Calculated properties

Compound & System & Method & Remark & Result \\
\hline
the reaction SiH3CH3* → SiH2CH3* + H* on Ni/Si-terminated NiSi(111) precovered with 0.6 iPr-dad per nm² & 1.54 nm² cell, iPr-dad: 1,4-diisopropyl-1,4-diazabutadiene & harmonic transition-state theory on r2SCAN+rVV10//rev-vdW-DF2 & the same calculation in rev-vdW-DF2 missed its lab check on clean surfaces' barriers; the saddle is mainly another motion than the bond's breaking & log10 of the backward rate constant in s⁻¹ (300 °C, per site at unit coverages) -1.4; log10 of the reaction probability per collision from the gas (300 °C, if the layer doesn't block it) -1.5 \\
fluorinated rutile SnO$_2$(110) surface with F coverage of 9.3 nm⁻² & ligand transfer F* + SiHCl(CH3)2 → Cl* + SiHF(CH3)2, which hands Cl to a top Sn atom (originally bonded to 5 O and 1 F), cell area 1.29 nm² & transition-state theory on HSE06-D3(BJ)//r2SCAN+rVV10 & r2SCAN+rVV10 missed its lab check on barriers; a lower path may exist; sensitive to the slab's thickness & log10 of the rate of crossing the barrier in s⁻¹ (from the gas at 1 Torr, per free site, 150 °C) -8.2; log10 of the rate of crossing the barrier in s⁻¹ (from the gas at 1 Torr, per free site, 250 °C) -6.6; log10 of the rate of crossing the barrier in s⁻¹ (from the gas at 1 Torr, per free site, 350 °C) -5.4; log10 of the rate constant of crossing the barrier in s⁻¹ (from the adsorbed state, 150 °C) -2.3; log10 of the rate constant of crossing the barrier in s⁻¹ (from the adsorbed state, 250 °C) 0.4; log10 of the rate constant of crossing the barrier in s⁻¹ (from the adsorbed state, 350 °C) 2.2 \\
sapphire (Al$_2$O$_3$) & (Zn$_\text{Al}$–Ge$_\text{Al}$) defect complex, charge -1, spin 1/2, about C3 symmetry, nucleus: Zn with 6 O at 1.93 to 2.22 Å, part of the defect, 2.8 Å from the atom with the most spin & DD-PBE0 on HSE06 geometries & this charge is never the stable one & quadrupole coupling eQVzz/h of ⁶⁷Zn 20.8 MHz; net spin on the atom (in its Voronoi cell) -0.001 electrons \\
additional O atom in a-Ru$_{80}$P$_{20}$ & avg. over cells, w/o tunneling & RPBE + harmonic transition-state theory on rescaled r2SCAN geometries and vibrations & not checked against measurements; a most stable site has a host atom moved to another place, and a lower one may have been missed; for H in metallic glasses such barriers are mostly above the measured ones; a learned potential made the glass; may be off by several orders of magnitude & log10 of the diffusivity in m²/s (25 °C) -29.0; log10 of the diffusivity in m²/s (100 °C) -24.6; log10 of the diffusivity in m²/s (400 °C) -16.6 \\